Calculated properties

| Crystal | System | Theory | Remark | Result |
|---|---|---|---|---|
| clean α-Al₂O₃(0001) | F atom (bonded to C; one of 2 alike) of intact adsorbed CF3COOH, adsorbate coverage of 0.73 per nm² | HSE06 ΔSCF on r2SCAN+rVV10 geometries | its lab check passed, but had no case like this; at best metastable, as a reacted form is lower; a bond of the surface opens | binding energy Eb of the fluorine 1s level with respect to the vacuum level of the surface without adsorbates (calibrated to one measured line) 693.74 eV |
| F-covered α-cristobalite SiO₂(101) (F coverage = 4.9 nm⁻²) | surface F atom (bonded to Si, and to Zr of the adsorbate; level with the adsorbate-free surface's top heavy atom) beside intact adsorbed ZrCl4, adsorbate coverage of 0.61 per nm² | r2SCAN ΔSCF on r2SCAN+rVV10 geometries | its lab check passed, but had no case like this | binding energy Eb of the fluorine 1s level with respect to the vacuum level of the surface without adsorbates (calibrated to one measured line) 693.72 eV |
| H–Si(100)(2×1) with one Si–H bond per dimer atom | F atom (bonded to Si of the surface; one of 2 alike) of reacted XeF2 (split into Xe (with no bond to the surface) and 2 × F (on Si)), adsorbate coverage of 0.85 per nm² | HSE06 ΔSCF on r2SCAN+rVV10 geometries | its lab check passed, but had no case like this; other products may be lower | binding energy Eb of the fluorine 1s level with respect to the vacuum level of the surface without adsorbates (calibrated to one measured line) 690.16 eV |
| β-Si3N4(0001) with 6.0 NH2 and 6.0 NH per nm² | F atom (bonded to Si; one of 2 alike) of intact adsorbed SiF2, coverage 0.67 per nm² | PBEsol ΔSCF on r2SCAN+rVV10 geometries | its lab check passed, but had no case like this; at best metastable, as a reacted form is lower | binding energy Eb of the fluorine 1s level with respect to the vacuum level of the surface without adsorbates (calibrated to one measured line) 689.27 eV |
| clean (-111)-oriented monoclinic HfO₂ surface | F atom (in C4F5; bonded to C; F-C 1.30 Å; one of 2 alike) of reacted hexafluorobutadiene (split into C4F5 (on Hf and O) and F (on Hf)), adsorbate coverage of 0.76 per nm² | HSE06 ΔSCF on r2SCAN+rVV10 geometries | its lab check passed, but had no case like this; other products may be lower | binding energy Eb of the fluorine 1s level with respect to the vacuum level of the surface without adsorbates (calibrated to one measured line) 693.68 eV |
| Ru(0001), with a quarter layer of O in hcp hollows (2×2) | F atom (bonded to Hf; one of 2 alike) of intact adsorbed HfF4, coverage 0.99 per nm² | RPBE ΔSCF on r2SCAN+rVV10 geometries | its lab check passed, but had no case like this | F 1s core-electron binding energy (CEBE) from EF on a scale anchored to one measured line 684.24 eV |
| bare RuAl(110) | F atom (bonded to Al and Ru of the surface) of reacted WF6 (split into F4W (on Al and Ru) and 2 × F (on Al and Ru)), coverage 1.00 per nm² | RPBE ΔSCF on r2SCAN+rVV10 geometries | its lab check passed, but had no case like this; other products may be lower | F 1s core-electron binding energy (CEBE) from EF on a scale anchored to one measured line 684.15 eV |
| bare amorphous InGaZnO₄ substrate | F atom (in a molecule with no bond to the surface; bonded to H; donating an H bond to O) of intact adsorbed HF, adsorbate coverage of 0.86 per nm² | r2SCAN ΔSCF on r2SCAN+rVV10 geometries | its lab check passed, but had no case like this; one small patch, and a learned potential made the glass; at best metastable, as a reacted form is lower | binding energy Eb of the fluorine 1s level with respect to the vacuum level of the surface without adsorbates (calibrated to one measured line) 690.79 eV |
| fully oxygen-covered TiN(111), with the O adatoms extending the N sublattice and a third of them carrying H | F atom (in C4HF5, which has no bond to the surface; bonded to C; F-C 1.34 Å) of reacted hexafluorobutadiene (split into C4HF5 (with H from the slab, with no bond to the surface) and HF (with H from the slab, with no bond to the surface)), adsorbate coverage of 1.08 per nm² | RPBE ΔSCF on r2SCAN+rVV10 geometries | its lab check passed, but had no case like this; an idealized termination; other products may be lower; a charge-transfer final state, so the main line may lie higher | F 1s core-electron binding energy (CEBE) from EF on a scale anchored to one measured line 687.26 eV |
| NiSi(010) (clean surface, Pnma indexing, b = shortest axis) | F atom (bonded to Si of the surface; one of 3 alike) of reacted ClF3 (split into Cl (on Si) and 3 × F (on Si)), adsorbate coverage of 0.89 per nm² | r2SCAN ΔSCF on r2SCAN+rVV10 geometries | its lab check passed, but had no case like this; the thin slab distorts; the surface is metastable, as it has a lower form; other products may be lower | F 1s core-electron binding energy (CEBE) from EF on a scale anchored to one measured line 684.83 eV |
| bare C54-TiSi2(001) | F atom (bonded to Mo, and to Si of the surface) of intact adsorbed MoF6, coverage 0.64 per nm² | PBEsol ΔSCF on r2SCAN+rVV10 geometries | its lab check passed, but had no case like this; the thin slab distorts; the surface is metastable, as it has a lower form; partly dissociated, with a bond stretched by over 18%; at best metastable, as a reacted form is lower; a bond of the surface opens | F 1s core-electron binding energy (CEBE) from EF on a scale anchored to one measured line 685.16 eV |